Computed values

formula, space group, system, theory, result
α′-Ag3In, Pm-3m, "V substituting for Ag, 1 in 24", DFT (PBEsol), density of states within about 0.4 eV of the Fermi level 0.375 states/eV per atom; spin polarisation near the Fermi level 10.51 %; net spin moment of the cell 2.098 μB; largest spin moment on one atom 2.264 μB
Co3 Ru3 Ti1 W1, "P4̄m2, no. 115", "Mg atom occupying a Ti lattice site, 1 of 4 replaced", OFR2, density of states within about 0.4 eV of the Fermi level 1.155 states/eV per atom
S4 Se4 Ta1 W3, "Pm, no. 6", "Sb atom occupying a W lattice site (site 3 of 3), 1 of 6 replaced", HSEsol, density of states within about 0.4 eV of the Fermi level 0.277 states/eV per atom
YScRhNi, F-43m, -, DFT (r2SCAN), density of states within about 0.4 eV of the Fermi level 0.595 states/eV per atom